Computed values

## amorphous InGaZnO4, Ga atom (bonded to 4 O; 1.70 Å from the defect) at an O vacancy (charge 0; the missing O was bonded to 2 Ga and 1 Zn; nearest metals Ga at 1.6 Å, Zn at 1.6 Å, Ga at 1.7 Å, Zn at 3.1 Å and In at 3.3 Å)
LAK on r2SCAN geometries results
remark: such values missed their lab check; a learned potential made the glass; the sign means little, as η is near 1
quadrupole interaction constant C_Q of the ⁷¹Ga nucleus: 17.6 MHz